DFT results

The initial uptake of bis(ethylcyclopentadienyl)ruthenium after the inhibitor 3-hexyne (100 Pa; a layer with a one-molecule gap in each cell wherever it stays) on Mo(110) (bare) versus SiOCH, represented by methylated amorphous SiO2 with 2.8 Si–CH3 and 1.4 OH per nm² (precursor at 10 Pa) was studied in transition-state theory on r2SCAN+rVV10 (no better than guessing on published processes) (remark: this method missed its lab check on sticking probabilities; first steps on ideal surfaces, not a film's selectivity; one patch of a glass that a learned potential made; the limits are for a further step that takes 1 s or no time; the slab may have a lower form; this approach missed its lab check on selectivity; uptake on Mo(110) is rough; uptake on SiOCH may be too high), where its lower bound on the uptake rate on Mo(110) relative to that on SiOCH at 150 °C, as log10 equals 16.3 and its upper bound on log10 of the uptake-rate ratio, Mo(110) to SiOCH, at 150 °C equals 20.2.